Simulation summary

Formula; Case; Theory; Remark; log10 of the uptake rate ratio of Ru(0001) to SiO2 at 150 °C
pair of bare Ru(0001) and, as its reference, amorphous SiO2 with 4.1 OH/nm²; "initial uptake of tricarbonyl(trimethylenemethane)ruthenium after the inhibitor thiophene (100 Pa; a full layer wherever it stays), under 10 Pa of precursor"; transition-state theory on rev-vdW-DF2//r2SCAN+rVV10 (no better than guessing on published processes); "this method missed its lab check on sticking probabilities; first steps on ideal surfaces, not a film's selectivity; one patch of a glass that a learned potential made; the reference surface relaxed to a lower form; the slab has a lower form; this approach missed its lab check on selectivity; uptake on Ru(0001) may be too high"; 3.2